The Al_Ti–Y_Ti pair in anatase (TiO2) (charge -1, spin 1/2, about Cs symmetry, nucleus: Ti with 6 O at 1.83 to 2.16 Å, 2.16 Å from the atom with the most spin) was studied in DD-PBE0 on HSE06 geometries (remark: this charge is never the stable one), where its isotropic ⁴⁷Ti hyperfine coupling a equals 2.52 MHz, its axial ⁴⁷Ti hyperfine coupling b (A∥ = a + 2b) equals -0.14 MHz, its quadrupole coupling eQVzz/h of ⁴⁷Ti equals 33.0 MHz and its net spin on the atom (in its Voronoi cell) equals -0.019 electrons.
Within HSE06, a Co_Ti center in tetragonal SrTiO3 (charge -2, spin 3/2, about Ci symmetry, nucleus: Ti with 6 O at 1.82 to 2.05 Å, 3.85 Å from the atom with the most spin, mean of 2 alike) (remark: hardly checked against measurements for such a metal; some of the distortion may be the host's own) is found to have an isotropic ⁴⁷Ti hyperfine coupling a of -1.07 MHz and an axial ⁴⁷Ti hyperfine coupling b (A∥ = a + 2b) of -0.21 MHz.
The Ti_Mg–v_Mg pair in MgO (#225) (charge -1, spin 1/2, about Cs symmetry, nucleus: Ti with 6 O at 1.95 to 2.17 Å, part of the defect and with the most spin) was studied in PBEsol on HSE06 geometries (remark: transition-metal guests' couplings missed their lab check; much of the isotropic part may be the PAW potential's error; the orbital term is left out, and may be large), where its isotropic ⁴⁷Ti hyperfine coupling a equals 35.1 MHz.